Simulation summary

Formula & Symmetry & Theory & net magnetization [μB/atom] \\
\hline
Zr3KAsS4 & No. 10 & r²SCAN+rVV10 & 0.00 \\